Computed values

At the DFT (r2SCAN) level, Na2Sb2SeS3 (Pm) shows a volume of 23.8 Å³ per atom.
At the DFT (r2SCAN) level, a neutral N vacancy (V_N) (site 8 of 8) in ordered Sc0.5In0.125Ga0.375N (P3m1) (48 atoms/cell) shows a mean outward shift of the defect site's first shell of neighbours of -0.076 Å and a largest shift of a host atom of 0.242 Å.
According to DFT (r2SCAN), a neutral Al-on-Sb antisite in Ga3AlAs2Sb2 (C2) (48-atom cell) has a mean outward shift of the defect site's first shell of neighbours of -0.104 Å and a largest shift of a host atom of 0.181 Å.
At the EV93 level, Te substituting for Br in CsGeBiBr6 (P312) (1 in 18) shows a net spin moment of the cell of 0.999 μB and a largest spin moment on one atom of 0.413 μB.
According to SevenNet-l3i5 (machine-learned potential), a neutral O interstitial defect (O_i) in Pt2 Sr1 Zn3 (P6/mmm) (vs. pure elements, 36 atoms/cell) has a defect formation energy of -2.32 eV.
At the DFT (r2SCAN) level, Ir3 Y2 Zr1 (P63/mmc) shows an energy of formation of -0.93 eV per atom.
At the N12-SX level, a (001)-oriented surface of Ba1 Ca1 Pb1 (P4/nmm) (8.4 Å thick) shows an ionization potential of 1.89 eV.
At the PET-OMat-S (machine-learned potential) level, Ti substituting for Hf (Ti_Hf) (7-fold site) in Ag1 Hf5 Sn3 (P63/mcm) (on 1 of 20 sublattice sites) shows a substitution energy of 0.09 eV.
According to hybrid DFT (HSE06), a (110)-oriented surface of Cr1 Zn1 Zr2 (P4/mmm) (6.9 Å thick) has a density of states within about 0.2 eV of the Fermi level of 0.411 states/eV per atom, a spin polarisation near the Fermi level of -42.29 % and a largest spin moment on one atom of 3.741 μB.
According to DFT (r2SCAN), a (10-10)-oriented surface of ordered Ta0.5Nb0.5W2 (P-3m1) (11.7 Å thick) has a mean distance to the nearest neighbour of 2.650 Å, a distance between the film's outermost nuclei of 10.08 Å and a shortest distance between two atoms of 2.530 Å.
At the PET-OMat-S (machine-learned potential) level, Ir2 Ni1 Sc3 (P4/mmm) shows an energy of formation of -0.85 eV per atom.
At the r2SCAN+SOC level, the (101) surface of Mg2Y3Sc (P4/mmm) (3.5 Å film) shows a work function of 3.13 eV.
According to hybrid DFT (HSE06), a (100)-oriented surface of La3 Pt1 Te2 (I4/mmm) (6.7 Å thick) has a density of states within about 0.2 eV of the Fermi level of 0.498 states/eV per atom.
According to r2SCAN+D3(BJ), S1 Sn1 Te1 (P21/c) has a density of 4.617 g/cm³, a mean distance to the nearest neighbour of 2.540 Å, a lattice constant b of 8.101 Å, a lattice constant c of 7.208 Å, a β of the conventional cell of 112.3 ° and a mean distance from Sn to its 2 nearest neighbours of 2.439 Å.
According to r2SCAN+SOC, the (110) surface of Sn3Sb2As (I4/mmm) (12.0 Å film) (remark: doubtful: it includes the strain energy of another functional's geometry) has a surface energy of 0.27 J/m².
According to DFT-PBEsol, a (100)-oriented surface of Bi1 Gd2 O2 (I4/mmm) (5.8 Å thick) has a surface energy of 1.00 J/m².